{"formula": "tetragonal YPt2Zn", "sg": "#123", "case": "neutral v_Zn, 32-atom supercell", "xc": "GGA-PBEsol", "average outward displacement of the defect's nearest neighbors [Å]": 0.037, "maximum atomic displacement in the host lattice [Å]": 0.260}
{"formula": "tetragonal CrCoPt2", "sg": "#123", "case": "neutral v_Co, 32-atom supercell", "xc": "GGA-PBEsol", "remark": "doubtful", "average outward displacement of the defect's nearest neighbors [Å]": -0.011, "maximum atomic displacement in the host lattice [Å]": 0.018}
{"formula": "cubic CmPd3", "sg": "#221", "case": "neutral v_Cm, 32-atom supercell", "xc": "GGA-PBEsol", "average outward displacement of the defect's nearest neighbors [Å]": -0.069, "maximum atomic displacement in the host lattice [Å]": 0.069}
{"formula": "CsRbCa2Bi2", "sg": "P4mm", "case": "neutral Ca vacancy, 24-atom cell", "xc": "r²SCAN", "average outward displacement of the defect's nearest neighbors [Å]": 0.088, "maximum atomic displacement in the host lattice [Å]": 0.178}